hexagonal AgPd6Mo2 in P-6m2; r²SCAN; width of the hyperbolic region 0.00 eV; mean imaginary part of the interband dielectric function from 800 to 2500 nm 51
trigonal In2Pt3NiLa2 in P3m1; r²SCAN; width of the hyperbolic region 0.00 eV; mean imaginary part of the interband dielectric function from 800 to 2500 nm 32